1. face-centered cubic palladium: DFT-PBE electronic DOS in a window of about ±0.2 eV centered on the Fermi energy 2.240 states/eV per atom, average v_F 2.811 10⁵ m/s, Hill-averaged shear modulus G_H 47.76 GPa, Young's modulus E in the Hill approximation 131.1 GPa, C11 207.0 GPa, C12 153.6 GPa; vs measured: shear modulus 43.6 GPa (fcc), Young's modulus 124 GPa (fcc), C11 224 GPa (single crystal, 298 K), C12 176.04 GPa (fcc, single crystal, 300 K, adiabatic)
2. Ge2Ga2Te5 in #164: DFT (LDA) V/N 26.0 Å³/atom
3. sodium manganese cobalt oxide (Na4Mn7CoO16) in #10: DFT-r2SCAN max. atomic spin moment m_s 3.800 μ_B
4. scandium gallium oxide (ScGaO3) in #155: SevenNet-l3i5 (machine-learned potential) C44 66.65 GPa, polycrystalline Poisson's ratio ν (Hill average) 0.319, polycrystalline P-wave velocity 7.566 km s⁻¹, transverse acoustic velocity v_T in polycrystalline form 3.897 km s⁻¹, Debye temperature from elastic wave velocities 583.9 K
5. titanium niobium nitride (TiNb2N3) in #71: MACE-MPA-0 (machine-learned potential) E_f -1.24 eV atom⁻¹
6. In4PAs2Sb in Amm2, +1.6% uniaxial strain along [010]: MACE-MPA-0 (machine-learned potential) V/N 30.6 Å³/atom
7. AgCu2Al in F-43m: DFT (LDA) E_f -0.09 eV atom⁻¹
8. VPt2Si3 in Pmc21: DFT-r2SCAN E_f -0.63 eV atom⁻¹